## NpPu₂Cl₈ (No. 12)
r2SCAN+rVV10 results
largest on-site spin moment (sphere-integrated): 5.14 μ_B

## B1 YBi
r2SCAN+rVV10 results
unscreened free-carrier plasma energy ħω_p: 2.19 eV
lowest-energy plasmon: 14.93 eV
solar energy absorption of an opaque layer: 58 %
T_vis of a 10 nm film: 32 %
average interband ε₂ between 800 and 2500 nm: 8.7

## Mg₆Rh₅In (No. 71)
r²SCAN results
imaginary part of the interband dielectric function at 0.5 eV: 66
imaginary part of the interband dielectric function at 0.75 eV: 39
imaginary part of the interband dielectric function at 1 eV: 36
imaginary part of the interband dielectric function at 1.25 eV: 37
imaginary part of the interband dielectric function at 1.5 eV: 28
imaginary part of the interband dielectric function at 2 eV: 18

## Zn₂InAl₂ (No. 139)
r²SCAN results
per-atom electron population of the occupied Al(3p) states: 2.5
mean energy of the filled aluminum 3p states measured from the Fermi level: -3.87 eV

## Mg₄PdZn₃ (No. 123)
r²SCAN results
bulk elastic modulus: 66 GPa

## Tl₂UF₆ (No. 71)
HSE06 results
largest sphere-integrated U moment magnitude: 1.69 μ_B

## CaMgAg₂ (No. 166)
r²SCAN results
principal EFG component Vzz at the Ca site: -1.42 ×10²¹ V/m²
Ca quadrupolar asymmetry parameter ηQ: 0.00
magnitude of the Ca quadrupole coupling constant: 1.40 MHz
maximum calcium nuclear quadrupole resonance (NQR) frequency: 0.300 MHz
principal EFG component Vzz at the Mg site: 1.75 ×10²¹ V/m²
Mg quadrupolar asymmetry parameter ηQ: 0.00

## Sr₂CuO₂Br₂ (No. 139)
r2SCAN+U+rVV10 results
convex hull distance ΔE_hull: 0.0 meV per atom
ρ_calc: 5.27 g cm⁻³